Calculated properties

compound	symmetry	case	functional	lowest optical phonon at the zone centre (negative if imaginary) [cm⁻¹]
orthorhombic CdZn2S2Se	C222, orthorhombic	+1.5% biaxial strain in the (001) plane, other dimensions held	HSE06	36.39
CuIn2AsTe2	I-4m2	-	PBEsol	41.43
hexagonal aluminium monosulfide	P63/mmc, hexagonal	at 6 GPa	PET-OMAD-S+D3(BJ) (machine-learned potential)	62.20
Hg5SSeTe3	R3m	-1% uniaxial strain along [0001]	r²SCAN	12.36
cubic Cr2Co	Fd-3m, cubic	-1.5% biaxial strain in the (111) plane	PET-MAD-S 1.6 (machine-learned potential)	134.7
Fr2TlGaCl6	Fm-3m	-	PET-MAD-S 1.6+D3(BJ) (machine-learned potential)	38.17
Sn3SeS5	R3	-	HSE06+D3(BJ)	72.79
orthorhombic Cs2Ag2TiSe4	C222, orthorhombic	-	MACE-MPA-0 (machine-learned potential)	24.20
B2 AuMg	-	+2.25% biaxial strain in the (001) plane	AM05+SOC	201.3
trigonal Ga3NAs2	P3m1, trigonal	+1.2% biaxial strain in the (10-10) plane	r²SCAN	59.38
orthorhombic V5Cu	Cmmm, orthorhombic	-	r²SCAN	142.1
In2Al	C2/m	-	PBEsol	42.93